According to DFT-r2SCAN, Sr2Pd4As2SbP (P4mm) (+0.8% biaxial strain in the (100) plane) has a volume of 20.5 Å³/atom.